{"compound": "Ba2Ag", "space_group": "P31m, No. 157", "system": "neutral V_{Ba} (11-fold site), 27-atom host supercell, Ba-rich regime", "method": "r²SCAN", "remark": "doubtful: it includes the strain energy of another functional's geometry", "formation energy [eV]": 0.2}
{"compound": "Sc2PBi", "space_group": "R3m", "system": "neutral Bi interstitial, 28-atom cell, from the pure elements", "method": "r²SCAN", "formation energy [eV]": 1.4}
{"compound": "MnCr2TeO8", "space_group": "Cmmm, No. 65", "system": "neutral V_{O} (next to 2 Cr and 1 Mn), relative to the pure elements, supercell of 24 atoms", "method": "GGA-PBEsol", "remark": "not the ground state", "formation energy [eV]": 3.8}
{"compound": "Rh4Cu5", "space_group": "I4/mmm, No. 139", "system": "neutral Cu_{Rh}, 27-atom host supercell, Rh-rich regime", "method": "HSE", "remark": "doubtful: it includes the strain energy of another functional's geometry", "formation energy [eV]": -0.3}
{"compound": "AgHg2InS4", "space_group": "I-42m, No. 121", "system": "neutral O_{i}, relative to the pure elements, supercell of 32 atoms", "method": "r²SCAN", "formation energy [eV]": -0.3}
{"compound": "LaPt3Sb", "space_group": "I4mm, No. 107", "system": "neutral V_{Pt} (9-fold site), relative to the pure elements, supercell of 25 atoms", "method": "PET-MAD-S 1.6 (machine-learned potential)", "formation energy [eV]": 1.6}
{"compound": "SiO2", "space_group": "P1, No. 1", "system": "neutral C_{i}, 24-atom host supercell, O-rich regime", "method": "GGA-PBEsol", "formation energy [eV]": 4.1}
{"compound": "Ni3Al8", "space_group": "C2/m", "system": "neutral Ni vacancy (next to 11 Al and 1 Ni), 33-atom cell, Al-rich", "method": "LDA", "remark": "doubtful: it includes the strain energy of another functional's geometry", "formation energy [eV]": 0.6}
{"compound": "TcF2Cl2", "space_group": "Cmmm, No. 65", "system": "neutral V_{Tc}, relative to the pure elements, supercell of 30 atoms", "method": "HSE", "remark": "doubtful: it includes the strain energy of another functional's geometry", "formation energy [eV]": 6.9}
{"compound": "IrO3", "space_group": "R-3c, No. 167", "system": "neutral O_{i}, 32-atom host supercell, O-rich regime", "method": "HSE", "remark": "doubtful: it includes the strain energy of another functional's geometry", "formation energy [eV]": 2.7}
{"compound": "Al8P5Sb3", "space_group": "Amm2", "system": "neutral P vacancy (site 1 of 4), 32-atom cell, from the pure elements", "method": "PET-OMat-S (machine-learned potential)", "formation energy [eV]": 3.9}
{"compound": "Cd4Zn3S5Te2", "space_group": "R3m", "system": "neutral S vacancy (site 3 of 5), 42-atom cell, from the pure elements", "method": "HSE", "remark": "doubtful: it includes the strain energy of another functional's geometry", "formation energy [eV]": 3.0}